Simulation summary

Formula & Space group & Case & Functional & Remark & Result \\
\hline
Hf3S & P6_322, no. 182 & - & PBEsol & - & elastic modulus C33 175.4 GPa; elastic modulus C44 52.45 GPa; Poisson's ratio ν_H in the Hill approximation 0.346; isotropic aggregate V_P 4.089 km/s; transverse sound velocity v_t of the polycrystalline aggregate 1.982 km/s; Debye temperature Θ_D from the average sound velocity 243.7 K \\
Pd2SrAsP3 & Imm2, no. 44 & +0.8% biaxial strain in the (010) plane & HSE12s & - & mean atomic volume 20.4 Å³/atom \\
Pt6CrV & P4/mmm, no. 123 & -0.75% biaxial strain in the (001) plane & BEEF-vdW & - & magnetization M 0.50 μB per atom \\
InAgAuCu & Pmm2, no. 25 & - & PBEsol & - & optical constant k at λ = 589 nm 3.073; optical constant k at λ = 193 nm 1.546 \\
Al3Ga5TeSe7 & P3m1, no. 156 & -1.5% biaxial strain in the (0001) plane & r2SCAN+D3(BJ) & - & average electron effective mass 0.55 m_e \\
In3Ni2Ti3 & P-62m, no. 189 & - & SevenNet-0 (machine-learned potential) & - & mean atomic volume 17.1 Å³/atom \\
HfCdSiO5 & C2/c, no. 15 & - & PBEsol & doubtful & hole conductivity effective mass (directional harmonic mean) 3.046 m_e \\
Ni5FeAs & P4/mmm, no. 123 & - & PET-OMat-S (machine-learned potential) & - & mean atomic volume 12.1 Å³/atom \\